{"compound": "cleavage of SiHCl₃* into SiCl₃* + H* on a NiSi₂(111) slab terminated by Si and pre-covered by 5.2 CH₂CHCH₂ per nm²", "system": "A = 1.15 nm²", "method": "rev-vdW-DF2", "remark": "this method missed its lab check on clean surfaces' barriers; the layer has a lower arrangement that the search missed; the surface itself rearranges; the search may have missed a lower arrangement of the layer; no saddle was found on the path; it binds differently on the clean surface", "energy of the proposed path's top less that on the clean surface, both relative to the gas [eV]": 0.39}
{"compound": "amorphous In-Ga mixed oxide with a molar In-to-Ga ratio of 1:1", "system": "O atom (bonded to 1 In and 2 Ga; 3.45 Å from the defect) at an O vacancy holding one H (charge +1; as H on metal; the missing O was bonded to 1 In and 2 Ga; nearest metals Ga at 1.6 Å, In at 2.1 Å, Ga at 2.1 Å, In at 3.5 Å and Ga at 3.7 Å)", "method": "r2SCAN meta-GGA", "remark": "such values missed their lab check; a learned potential made the glass", "quadrupole coupling C_Q of ¹⁷O [MHz]": 5.54, "field-gradient asymmetry η": 0.03}
{"compound": "amorphous In-Zn mixed oxide with a molar In-to-Zn ratio of 1:3", "system": "Zn atom (neighbours O at 1.97, 1.99, 2.00 and 2.00 Å; nearest metal Zn at 2.75 Å), quenched, defect-free, sample ID 6", "method": "r2SCAN ΔSCF", "remark": "not checked against measurements; a learned potential made the glass", "core-level Zn 2p binding-energy shift (relative to its element's mean in the defect-free film) [eV]": -0.29}
{"compound": "β-phase Ga₂O₃ (C2/m) at a doping level of 3.2×10²¹ cm⁻³ (Ta substituting for 8.33% of the Ga atoms)", "system": "periodic supercell, dopant charge state q = 0, site next to 6 O, undoped r2SCAN cell parameters, site point group m, SOC not included", "method": "HSE06 on r2SCAN geometries", "remark": "this method missed its lab check; dopant states pin the Fermi level, so the carrier count is an estimate", "Fermi level above the valence band edge [eV]": 5.770, "rise of the absorption edge [eV]": 1.637, "optical effective mass of the electrons [m_e]": 0.502, "unscreened plasma energy [eV]": 2.36}
{"compound": "α-alumina", "space_group": "R-3c, no. 167", "system": "sodium at the aluminum position, charge +1, spin 3/2, about C3 symmetry, nucleus: Al with 6 O at 1.85 to 1.97 Å, 2.92 Å from the atom with the most spin, mean of 3 alike", "method": "r2SCAN on HSE06 geometries", "remark": "the ground state is unsure", "quadrupole coupling eQVzz/h of ²⁷Al [MHz]": 1.14, "net spin on the atom (in its Voronoi cell) [electrons]": -0.003}
{"compound": "rearranged a-Si₃N₄ + F + NH system", "system": "one impact of a neutral 50 eV Ar atom, incident at 75° from the normal, on a line that passes 1.95 Å from F 0.4 Å below the top and 1.99 Å from H 0.7 Å above the top, slab at 0 K", "method": "r2SCAN molecular dynamics", "remark": "not checked against measurements; one trajectory, not a mean; a learned potential made the glass", "number of the slab's bonds left broken": 0.00}
{"compound": "Rh(111)/Pca2_1-Hf₀.₅Zr₀.₅O₂(111)/Rh(111) junction in short circuit", "system": "6 cation planes thick, ordered alloy, fcc Rh strained to fit the film, abrupt single-domain model, polarization counted from cubic fluorite, with 1/2 H added for each outermost cation at its top interface, polarized away from the top interface", "method": "RPBE on r2SCAN+rVV10 geometries", "remark": "the same calculation in HSE06 missed its lab check", "electron barrier (interface that the polarization points away from) [eV]": 1.95, "electron barrier (interface that the polarization points toward) [eV]": 1.97, "hole barrier (interface that the polarization points away from) [eV]": 2.18, "hole barrier (interface that the polarization points toward) [eV]": 2.15}
{"compound": "monoclinic HfO₂ of space group P21/c doped with Y at a 6.25% cation-site fraction and H at a 3.12% anion-site fraction", "system": "fully relaxed, single Hf₃₀Y₂O₆₂H₂ SQS", "method": "DFT-LDA", "remark": "not checked against measurements", "mean optical permittivity": 4.94}
{"compound": "interfacial Sn in coherently matched Ir(111)/Ru(0001)", "system": "0.77 nm² of interface per solute atom, supercell with 1:1 surface cells, rotation angle 0°, in-plane strains in Ru of 0.5% and 0.5%", "method": "r2SCAN meta-GGA", "remark": "not checked against measurements; an idealized interface, with no sites tried inside the Ru", "segregation energy from a substitutional site in bulk Ir (negative if bound) (most stable site) [eV]": -0.04}
{"compound": "H out-diffusion at the Al-terminated θ-CuAl₂(001) surface", "system": "1.4 H atoms/nm², from the most stable subsurface site within 2.15 Å of the surface to the most stable surface site, tunneling neglected", "method": "r2SCAN+rVV10 + harmonic transition-state theory on rescaled rev-vdW-DF2 geometries and vibrations", "remark": "not checked against measurements", "log10 of the rate constant in s⁻¹ (200 °C)": 8.8, "log10 of the rate constant in s⁻¹ (300 °C)": 9.6, "log10 of the rate constant in s⁻¹ (400 °C)": 10.2}
{"compound": "In-doped GaN (P63mc, 2.78% of Ga sites substituted, 1.2×10²¹ cm⁻³)", "system": "regularly spaced neutral dopants, constrained to the pristine r2SCAN cell", "method": "r2SCAN meta-GGA", "remark": "not checked against measurements", "mean linear lattice strain if the cell were freed [%]": 0.298, "lattice strain along c if the cell were freed [%]": 0.283, "lattice strain perpendicular to c if the cell were freed [%]": 0.306, "linear lattice strain per dopant density [Å³]": 2.44, "calculated change in the band gap from the dopants' lattice strain alone [eV]": -0.059}
{"compound": "diamond cubic Si", "space_group": "Fd-3m", "system": "Ga on Si's site next to Ga on Si's site, net spin 1 μB at charge -1 and 0 μB at charge -2", "method": "HSE06 hybrid DFT", "remark": "the pair isn't bound at some charges", "transition level above valence band (-1/-2) [eV]": 0.91, "transition level below conduction band (-1/-2) [eV]": 0.23}
{"compound": "regular Hf atom (as a self-trapping site) near the interface of amorphous HfO2 on amorphous In3GaZn2O8", "system": "distance to interface 2 = 4.0 Å, in a-HfO₂, O coordination number 5", "method": "HISS", "remark": "one site in one model; shallow levels aren't counted", "stable charge across the gap of amorphous In3GaZn2O8 [e]": 0.00}
{"compound": "reactant complex of the gas-phase oxidative addition Rh(EtCp)(CO) + HBr → RhH(EtCp)Br(CO)", "system": "S = 0", "method": "PBE0-D3(BJ)//ωB97X-D3(BJ)", "remark": "not checked against measurements", "enthalpy at 298 K relative to the separated reactants [kJ/mol]": -77.4}
{"compound": "CH₃CH₂O adsorbed on the (111) surface of Ir precovered with 2.5 Me-amd per nm²", "system": "1.61 nm² cell, Me-amd: N,N'-dimethylacetamidinate", "method": "optB88-vdW//rev-vdW-DF2", "remark": "the same calculation in rev-vdW-DF2 missed its lab check on clean surfaces; the clean surface's cell may differ in width", "change in adsorption energy from the clean surface (positive if weaker) [eV]": -0.06}
{"compound": "aqueous cleavage of the Si-C bond of Si(OH)2-CH2 in the ring Si(OH)2CH2(SiH2CH2) (a cluster model of SiC or SiCO) by acid hydrolysis with H3O⁺", "system": "reactants plus 3 explicit H2O, etchant conc. 1 M, direct non-adduct route", "method": "B3LYP-D4/C-PCM", "remark": "this method missed its lab check; probably too high, as the hydronium must stay beside the bond", "Gibbs energy rise at 25 °C (between the two points that set ωB97M-V's barrier) [kJ/mol]": 111.1}
{"compound": "cyclo[CH(SiI₂)CHCHCHCH](a) → Cp(a) + SiI₂(a) step on a Mo₅Si₃(110) slab with Si termination", "method": "harmonic transition-state theory on optB88-vdW//rev-vdW-DF2", "remark": "the same calculation in rev-vdW-DF2 missed its lab check on barriers", "log10 of the forward rate constant in s⁻¹ (200 °C)": 4.2, "log10 of the forward rate constant in s⁻¹ (300 °C)": 5.8, "log10 of the forward rate constant in s⁻¹ (400 °C)": 7.0, "log10 of the backward rate constant in s⁻¹ (300 °C, per site at unit coverages)": 7.1}
{"compound": "hexagonal lanthanum oxide", "space_group": "P-3m1, no. 164", "system": "chromium at the lanthanum position, total magnetic moment 3 μB for q = 0 and 4 μB for q = -1", "method": "HISS", "remark": "the host also self-traps holes; such values missed their lab check", "vertical emission energy if radiative (hole capture at charge -1) [eV]": 1.49, "vertical photoionization energy (hole release from charge 0) [eV]": 5.39}
{"compound": "gaseous InBr3(thf)", "system": "name: tribromo(tetrahydrofuran)indium", "method": "G0W0@ωB97X-D3(BJ)//ωB97X-D3(BJ)", "remark": "not checked against measurements", "binding energy of occupied level 14 (counted from the highest, with levels of like energy grouped) [eV]": 18.2, "binding energy of occupied level 15 (counted from the highest, with levels of like energy grouped) [eV]": 20.9, "binding energy of occupied level 16 (counted from the highest, with levels of like energy grouped) [eV]": 20.9, "binding energy of occupied level 17 (counted from the highest, with levels of like energy grouped) [eV]": 23.1, "binding energy of occupied level 18 (counted from the highest, with levels of like energy grouped) [eV]": 23.6, "binding energy of occupied level 19 (counted from the highest, with levels of like energy grouped) [eV]": 24.9}
{"compound": "S_Ru defect 4.2 Å beneath the Al/Ru-terminated (110) surface of RuAl", "method": "RPBE on rescaled rev-vdW-DF2 geometries", "remark": "the same calculation in rev-vdW-DF2 missed its lab check on pure metals", "substitution energy (S taken from gaseous H2S minus H2, Ru returned to solid Ru) [eV]": 1.86}
{"compound": "SiHF3 adsorbed on Pt(111)", "method": "rev-vdW-DF2", "remark": "some starts fell apart, so it may be short-lived", "zero-point energy change on adsorption [eV]": 0.02, "net Bader charge on the adsorbate [e]": -0.03, "work function change on adsorption (one adsorbate per 1.29 nm²) [eV]": -0.46, "highest harmonic wavenumber of the adsorbate [cm-1]": 2294}
{"compound": "gas-phase reaction MoO2Br2 + Si(NH2)(OSiH3)3 → MoO(OSi(OSiH3)3)(NH2)Br2", "system": "second reactant: a molecular model of an amino group on oxide; surface modeled: silicon oxynitride", "method": "ωB97X-D3(BJ)", "Hirshfeld charge on the Mo in the first reactant [e]": 0.83, "Si-N distance (reacting bond in the second reactant) [Å]": 1.70, "Si-N Mayer bond order (reacting bond in the second reactant)": 1.31, "Hirshfeld charge on the Si at the reaction site in the second reactant [e]": 0.58}
{"compound": "ring species CH(SiH₂)CHCHCHCH adsorbed on HfSi(210) with Si as the outermost layer (b axis shortest, a axis longest)", "method": "RPBE//rev-vdW-DF2", "remark": "the same calculation in rev-vdW-DF2 missed its lab check", "formation energy (against SiH4(g), CH4(g) and H2(g)) [eV]": 6.61}
{"compound": "Al_1 on clean ZrN(100)", "method": "rev-vdW-DF2", "remark": "the same calculation in r2SCAN+rVV10 missed its lab check on barriers; the program warned about an electronic state", "hopping diffusion barrier in the easiest direction [eV]": 1.043}
{"compound": "hexagonal gallium nitride", "system": "arsenic–arsenic complex (As_N–As_N), total magnetic moment 1 μB for q = +1 and 0 μB for q = 0", "method": "r2SCAN + one-dimensional multiphonon theory with HSE06 coupling", "remark": "other routes probably dominate; such values missed their lab check badly, and real capture can be far faster", "direct multiphonon capture cross-section at 300 K (electron capture at charge +1) [cm²]": 2.2e-21}
{"compound": "Ga vacancy near the interface between Al₂O₃ and In₀.₅Ga₀.₅As(110)", "system": "1.0 Å into the In0.5Ga0.5As from interface 1, the upper (110) face of In0.5Ga0.5As against Al2O3, at a site bonded to 3 As + 1 O, Fermi level at the VBM of In0.5Ga0.5As, against α-Ga", "method": "HISS", "remark": "one site in one model; includes a wider rearrangement of the stack; not converged with the cell's size; a hybrid's energy for a metal is a doubtful reference; not checked against measurements", "formation energy (charge -1) [eV]": 2.73}
{"compound": "4-layer stack of WSi2N4 in AbBcBbA BcCaCcB CaAbAaC BcCaCcB stacking", "system": "atomic planes listed from the bottom, A/B/C for anions and a/b/c for cations", "method": "optB86b-vdW", "remark": "not checked against measurements", "spacing between the facing atomic planes of layers 1 and 2 (from the bottom) [Å]": 2.988, "spacing between the facing atomic planes of layers 2 and 3 (from the bottom) [Å]": 2.989, "spacing between the facing atomic planes of layers 3 and 4 (from the bottom) [Å]": 2.988}
{"compound": "amorphous Ga-Zn mixed oxide with a molar Ga-to-Zn ratio of 2:1", "system": "O atom (of those within 4 Å) whose 1s level changes most at an O vacancy (charge +2)", "method": "r2SCAN with half a core hole", "remark": "such values missed their lab check; a learned potential made the glass; some sites include a lasting rearrangement of the glass", "onset of the O K-edge absorption (where the cross-section reaches 0.25 Mb, with 1 eV broadening, calibrated to ZnO's measured peak, mean over 34 sites) [eV]": 532.63, "onset of the O K-edge absorption (where the cross-section reaches 0.25 Mb, with 1 eV broadening, calibrated to ZnO's measured peak, lowest of 34 sites) [eV]": 531.65, "onset of the O K-edge absorption (where the cross-section reaches 0.25 Mb, with 1 eV broadening, calibrated to ZnO's measured peak, highest of 34 sites) [eV]": 533.32, "scatter (1σ) of the onset of the O K-edge absorption (over 34 sites) [eV]": 0.37, "onset of the O K-edge absorption (where the cross-section reaches 0.25 Mb, with 1 eV broadening, calibrated to ZnO's measured peak, mean over the 14 sites where it's bonded to 2 Ga and 1 Zn) [eV]": 532.61, "onset of the O K-edge absorption (where the cross-section reaches 0.25 Mb, with 1 eV broadening, calibrated to ZnO's measured peak, mean over the 3 sites where it's bonded to 2 Ga and 2 Zn) [eV]": 532.95}
{"compound": "wurtzite AlN", "space_group": "P63mc", "system": "Si on Al's site next to Ti on Al's site, in its lowest form at each charge", "method": "HSE06 hybrid DFT", "remark": "not checked against measurements", "lowest principal value of the elastic dipole (positive if it expands the crystal) (charge 0) [eV]": -0.1, "middle principal value of the elastic dipole (positive if it expands the crystal) (charge 0) [eV]": 5.5, "highest principal value of the elastic dipole (positive if it expands the crystal) (charge 0) [eV]": 8.6}
{"compound": "F at an interstitial site in amorphous In-Zn oxide (In:Zn = 5:1 at. ratio)", "system": "averaged over sites", "method": "HSE06 (relaxed in HSE06)", "remark": "a learned potential made the glass; not checked against measurements; a lower hop is often missed; one hop doesn't show how mobile it is", "lowest single-hop barrier (charge -1, F moves to another place) [eV]": 0.98}
{"compound": "Si dangling bond (backed by three C) with added OH near the interface of Al2O3 on 4H-SiC(0001)", "system": "depth 0.9 Å in the 4H-SiC, Al₂O₃ on Si-face (0001), interface 1", "method": "HISS", "remark": "one site in one model; the site was built around H, so may be tight; a lower structure may be missing; its depth differs with its charge; not checked against measurements", "binding energy (positive if bound) relative to a free OH radical (charge 0 before and after) [eV]": 5.86, "binding energy (positive if bound) relative to a free OH radical (Fermi level at the VBM of 4H-SiC) [eV]": 3.89, "binding energy (positive if bound) relative to a free OH radical (Fermi level at mid-gap of 4H-SiC) [eV]": 5.73, "binding energy (positive if bound) relative to a free OH radical (Fermi level at the CBM of 4H-SiC) [eV]": 5.23}
{"compound": "c-indium oxide", "system": "selenium at the oxygen position, total magnetic moment 0 μB for q = +2 and 1 μB for q = +1", "method": "DD-r2SCAN", "remark": "one charge is never the lowest (negative U); the host also self-traps holes; such values missed their lab check", "vertical emission energy if radiative (hole capture at charge +1) [eV]": 0.44}